Computed values

At the DFT-r2SCAN level, orthorhombic intermetallic CsRbPb2Bi2 [Imm2] shows a V/N of 42.6 A^3/atom.
According to rev-vdW-DF2, Nb2Pt3S2Se8 [C2/m] has a V/N of 20.9 A^3/atom.
According to DFT-r2SCAN, orthorhombic intermetallic In3La2YGa3 [Amm2] has a V/N of 24.9 A^3/atom.
At the DFT-r2SCAN level, chalcopyrite BeGeAs2 shows a V/N of 19.8 A^3/atom.